[r²SCAN+rVV10] CH3N5 in P212121: ΔE(VB1–VB2) = 0.00 eV
[DFT (r2SCAN)] LaPr2NdN4 (lanthanum praseodymium neodymium nitride) in P2/m: ΔE(VB1–VB2) = 0.00 eV
[r²SCAN+rVV10] Cs3PrAc2Se6 (cesium praseodymium actinium selenide) in C2/m: ΔE(VB1–VB2) = 0.00 eV
[r²SCAN+rVV10] Tl3DyTm2Se6 (thallium dysprosium thulium selenide) in C2/m: ΔE(VB1–VB2) = 0.99 eV
[r²SCAN+rVV10] C6H4BO2Br in C2/c: ΔE(VB1–VB2) = 0.63 eV
[r²SCAN+rVV10] SrMgTe2 in R-3m: ΔE(VB1–VB2) = 0.09 eV
[DFT (r2SCAN)] Li2CeP2 (lithium cerium phosphide) in P-3m1: ΔE(VB1–VB2) = 0.00 eV
[DFT (r2SCAN)] zircon-type NdVO4: ΔE(VB1–VB2) = 0.00 eV
[r²SCAN+rVV10] BaCdSbI in R-3m: ΔE(VB1–VB2) = 0.00 eV
[DFT (r2SCAN)] cubic In2Ge2O7: ΔE(VB1–VB2) = 0.00 eV
[DFT (r2SCAN)] SrLaAlO4 (strontium lanthanum aluminum oxide) in I4mm: ΔE(VB1–VB2) = 0.16 eV
[DFT (r2SCAN)] Rb2KZn2F7 (rubidium potassium zinc fluoride) in I4/mmm: ΔE(VB1–VB2) = 0.00 eV
[DFT (r2SCAN)] Pd2OCl2 in I41/amd: ΔE(VB1–VB2) = 0.00 eV
[r²SCAN+rVV10] Cs2GeI2Br4 in I4/mmm: ΔE(VB1–VB2) = 0.00 eV
[r²SCAN+rVV10] C8H18Si2 in P21/c: ΔE(VB1–VB2) = 0.00 eV
[DFT (r2SCAN)] Na2CuInF8 in P-1: ΔE(VB1–VB2) = 0.09 eV